At the PET-MAD-S 1.6 (machine-learned potential) level, monoclinic B₄NP₂As (No. 8) shows a frequency of the lowest Γ-point optical mode (negative values denote imaginary frequencies) of -97.88 cm-1.

At the PBEsol+DMFT level, a Zr substitutional on Nb in cubic perovskite NbBaO₃ (1/8 substitution) shows a highest long-lived on-site d-electron moment in the paramagnetic (PM) phase of 0.260 μB and a largest instantaneous d-shell magnetic moment of 1.509 μB.